Calculated properties

DFT (PBEsol) gives the (100) surface of Ti2CO2 [I-4m2] (9.8 Å film) a mean distance to the nearest neighbour of 1.884 Å, a distance between the film's outermost nuclei of 8.918 Å and a shortest distance between two atoms of 1.790 Å.
DFT (LDA) gives the (110) surface of MnCrGa2 [Fm-3m] (8.2 Å film) a mean distance to the nearest neighbour of 2.515 Å, a distance between the film's outermost nuclei of 6.681 Å and a shortest distance between two atoms of 2.493 Å.
DFT (LDA) gives TaRuO₄ (100) [Cmmm] (12.8 Å thick) a mean distance to the nearest neighbour of 1.936 Å, a distance between the film's outermost nuclei of 12.13 Å and a shortest distance between two atoms of 1.818 Å.
DFT (PBE) predicts that the (11-20) face of ZnSiN₂ (zinc silicon nitride) [R3m] (6.2 Å thick) has a mean distance to the nearest neighbour of 1.759 Å, a distance between the film's outermost nuclei of 5.324 Å and a shortest distance between two atoms of 1.647 Å.
DFT (PBE) gives InGa₄Sb₅ (11-20) [R3m] (4.5 Å thick) a mean distance to the nearest neighbour of 2.668 Å, a distance between the film's outermost nuclei of 3.166 Å and a shortest distance between two atoms of 2.645 Å.
PBE+D3(BJ) gives a two-dimensional (2D) nanosheet of InGaSe₂ [P3m1] (2 ML) a mean distance to the nearest neighbour of 2.573 Å, a height between the outermost atoms of 13.31 Å and a mean spacing of the layers of 8.075 Å.
DFT (r2SCAN) predicts that the (110) face of LiGaSe₂ (LGSe) [I-42d] (8.3 Å thick) has a mean distance to the nearest neighbour of 2.389 Å, a distance between the film's outermost nuclei of 6.952 Å and a shortest distance between two atoms of 2.256 Å.
DFT (PBEsol) gives TlBiSeTe (11-20) [R3m] (8.7 Å thick) a mean distance to the nearest neighbour of 2.860 Å, a distance between the film's outermost nuclei of 6.663 Å and a shortest distance between two atoms of 2.710 Å.
DFT (PBE) gives the (10-10) surface of W2AlN [P63/mmc] (9.8 Å film) a mean distance to the nearest neighbour of 2.244 Å, a distance between the film's outermost nuclei of 9.843 Å and a shortest distance between two atoms of 2.069 Å.
rev-vdW-DF2 gives a sheet of graphite (C) [P63/mmc] (4 layers) a mean distance to the nearest neighbour of 1.424 Å, a height between the outermost atoms of 9.967 Å and a mean spacing of the layers of 3.322 Å.
DFT (PBEsol) predicts that TiPtGe₂ (100) [Pmn2₁] (5.5 Å thick) has a mean distance to the nearest neighbour of 2.540 Å, a distance between the film's outermost nuclei of 4.225 Å and a shortest distance between two atoms of 2.449 Å.
DFT (PBE) gives SnTiO₄ (110) [I4₁md] (4.7 Å thick) a mean distance to the nearest neighbour of 1.894 Å, a distance between the film's outermost nuclei of 4.351 Å and a shortest distance between two atoms of 1.826 Å.
DFT (PBE) predicts that the (11-20) surface of CdZnTe2 [P3m1] (4.5 Å film) has a mean distance to the nearest neighbour of 2.652 Å, a distance between the film's outermost nuclei of 2.942 Å and a shortest distance between two atoms of 2.603 Å.
DFT (PBEsol) predicts that MnP-type platinum silicide (100) (11.2 Å thick) has a mean distance to the nearest neighbour of 2.392 Å, a distance between the film's outermost nuclei of 10.14 Å and a shortest distance between two atoms of 2.346 Å.
PBE+D3(BJ) predicts that a two-dimensional (2D) nanosheet of Hf₃TiS₈ [P-3m1] (2 ML) has a mean distance to the nearest neighbour of 2.481 Å, a height between the outermost atoms of 8.676 Å and a mean spacing of the layers of 5.721 Å.
PBE+D3(BJ) predicts that a two-dimensional (2D) nanosheet of bulk Janus 3R-MoSSe (1L nanosheet) has a mean distance to the nearest neighbour of 2.447 Å, a height between the outermost atoms of 3.245 Å and a lattice constant a of 3.215 Å.
DFT (PBE) predicts that the (110) surface of Fe2CoPd [P4/mmm] (7.8 Å film) has a mean distance to the nearest neighbour of 2.467 Å, a distance between the film's outermost nuclei of 5.908 Å and a shortest distance between two atoms of 2.391 Å.
DFT (PBE) predicts that zincblende cuprous chloride (110) (7.7 Å thick) (remark: doubtful: the cells may differ in a second way, such as a distortion that only some of them made, so their differences needn't come from the stated change) has a mean distance to the nearest neighbour of 2.214 Å, a distance between the film's outermost nuclei of 6.398 Å and a shortest distance between two atoms of 2.195 Å.
DFT (PBE) gives the (100) surface of Mo2SiGe [P21] (4.9 Å film) a mean distance to the nearest neighbour of 2.466 Å, a distance between the film's outermost nuclei of 3.697 Å and a shortest distance between two atoms of 2.394 Å.
DFT (PBE) gives a (110)-oriented film of Fe (iron) (about 8 Å thick, with cobalt in place of the outermost iron) a mean distance to the nearest neighbour of 2.400 Å, a height between the outermost atoms of 5.939 Å and a distance from a replaced site to the nearest atom of the rest of the film of 2.400 Å.
DFT (PBE) predicts that the (110) face of NaCl (table salt) (6.0 Å thick) has a mean distance to the nearest neighbour of 2.788 Å, a distance between the film's outermost nuclei of 4.002 Å and a shortest distance between two atoms of 2.739 Å.
DFT (PBE) gives ilmenite zinc metastannate (0001) (4.8 Å thick) a mean distance to the nearest neighbour of 1.950 Å, a distance between the film's outermost nuclei of 2.866 Å and a shortest distance between two atoms of 1.916 Å.
DFT (PBE) predicts that PbCdSeTe (11-20) [R3m] (8.7 Å thick) has a mean distance to the nearest neighbour of 2.703 Å, a distance between the film's outermost nuclei of 7.909 Å and a shortest distance between two atoms of 2.576 Å.
DFT (PBEsol) gives NiIn₄ (110) [Ccce] (8.2 Å thick) a mean distance to the nearest neighbour of 2.508 Å, a distance between the film's outermost nuclei of 6.189 Å and a shortest distance between two atoms of 2.479 Å.
DFT (PBEsol) gives ZrTiSi₂ (100) [Pmn2₁] (3.7 Å thick) a mean distance to the nearest neighbour of 2.505 Å, a distance between the film's outermost nuclei of 2.087 Å and a shortest distance between two atoms of 2.392 Å.
PBE+D3(BJ) gives a two-dimensional (2D) nanosheet of InGaSSe [R3m] (3 ML) a mean distance to the nearest neighbour of 2.507 Å, a height between the outermost atoms of 21.02 Å and a mean spacing of the layers of 8.004 Å.
DFT (PBE) predicts that the (101) surface of SrCo2As2 [I4/mmm] (7.5 Å film) has a mean distance to the nearest neighbour of 2.458 Å, a distance between the film's outermost nuclei of 6.371 Å and a shortest distance between two atoms of 2.244 Å.
DFT (PBEsol) gives ilmenite magnesium metatitanate (0001) (9.2 Å thick) a mean distance to the nearest neighbour of 1.887 Å, a distance between the film's outermost nuclei of 7.279 Å and a shortest distance between two atoms of 1.835 Å.
rev-vdW-DF2 gives a two-dimensional (2D) nanosheet of CuCrTe₂ [P-4m2] (2 ML) a mean distance to the nearest neighbour of 2.632 Å, a height between the outermost atoms of 9.501 Å and a mean spacing of the layers of 6.072 Å.
PBE+D3(BJ) predicts that a two-dimensional (2D) nanosheet of AlNbAs₂Br₂ [Pm] (2 ML) has a mean distance to the nearest neighbour of 2.526 Å, a height between the outermost atoms of 9.632 Å and a mean spacing of the layers of 6.256 Å.
DFT (PBEsol) gives t-zirconium dioxide (100) (7.2 Å thick) (remark: doubtful: the cells may differ in a second way, such as a distortion that only some of them made, so their differences needn't come from the stated change) a mean distance to the nearest neighbour of 2.008 Å, a distance between the film's outermost nuclei of 5.670 Å and a shortest distance between two atoms of 1.989 Å.
DFT (PBE) gives MgZnO₂ (10-10) [R-3m] (4.4 Å thick) a mean distance to the nearest neighbour of 1.909 Å, a distance between the film's outermost nuclei of 4.528 Å and a shortest distance between two atoms of 1.778 Å.